{"compound": "Ca2Zn6Ga", "space_group": "P-3m1, trigonal", "method": "DFT-r2SCAN", "zinc 3d occupation number per atom": 10, "Zn 3d-band center vs. EF (occupied states) [eV]": -7.56, "gallium 4s occupation number per atom": 1.6, "Ga 4s-band center vs. EF (occupied states) [eV]": -6.41, "gallium 4p occupation number per atom": 3.7, "Ga 4p-band center vs. EF (occupied states) [eV]": -2.52}
{"compound": "Mg3NiGa3Ge2", "space_group": "P-62m, hexagonal", "method": "DFT-r2SCAN", "g(EF) [per eV per atom]": 0.16}
{"compound": "Ca3Fe2(SeO3)6", "space_group": "R-3c, rhombohedral", "method": "r2SCAN+U", "average Bader charge of Ca [e]": 1.68, "average Bader charge of Fe [e]": 1.99, "average Bader charge of Se [e]": 2.05, "average Bader charge of O [e]": -1.18}
{"compound": "YMgAu2Al2", "space_group": "P-3m1, trigonal", "method": "DFT-r2SCAN", "yttrium 4d occupation number per atom": 2.1, "Y 4d-band center vs. EF (occupied states) [eV]": -2.31, "gold 5d occupation number per atom": 9.6, "Au 5d-band center vs. EF (occupied states) [eV]": -5.54, "aluminum 3p occupation number per atom": 2.7, "Al 3p-band center vs. EF (occupied states) [eV]": -3.06}
{"compound": "K2AuPO4", "space_group": "P21/m", "method": "r2SCAN shifted to the HSE06 gap", "n (λ = 589 nm, E at 24° to a)": 1.69, "RI at 589 nm (28° from the c axis)": 1.79, "refractive index nb at 589 nm": 2.04}
{"compound": "CsRbFeBr4", "space_group": "P-1, triclinic", "method": "r2SCAN+U+rVV10", "energy above the hull (EAH) [meV atom⁻¹]": 21, "crystallographic density Dx [g/cm³]": 3.95}
{"compound": "SnSbTe4", "space_group": "C2/m, monoclinic", "method": "r2SCAN+rVV10", "elastic tensor component C11 [GPa]": 60.4, "elastic tensor component C12 [GPa]": 56.9, "elastic tensor component C13 [GPa]": 32.2, "elastic tensor component C22 [GPa]": 76.8, "elastic tensor component C23 [GPa]": 31.5, "elastic tensor component C33 [GPa]": 53.2}
{"compound": "TiAu4Al", "space_group": "Cmmm, orthorhombic", "method": "DFT-r2SCAN", "density of states at the Fermi energy including spin-orbit interaction [per eV per atom]": 0.21}
{"compound": "La3AgSn2", "space_group": "Pnma", "system": "119Sn Mössbauer spectrum", "method": "DFT-r2SCAN", "average isomer shift relative to CaSnO3 or SnO2 [mm/s]": 1.85}
{"compound": "Gd3CoAlS7", "space_group": "P63, hexagonal", "method": "DFT-r2SCAN", "mh* (ab plane) [m0]": 3.6, "hole effective mass along the c axis [m0]": 2.1}
{"compound": "La2Rh3Pt", "space_group": "R-3m, rhombohedral", "method": "DFT-r2SCAN", "first-neighbor distance r(Rh–Pt) [Å]": 2.71, "first-neighbor distance r(La–Rh) [Å]": 3.18}
{"compound": "La2SiO4Te", "space_group": "Pbcm, orthorhombic", "method": "r2SCAN+SOC", "valence-band spin-splitting energy [meV]": 0.00, "linear spin-splitting coefficient for holes [eV Å]": 0.00, "CB spin splitting [meV]": 0.00, "conduction-band spin-splitting constant α [eV Å]": 0.00}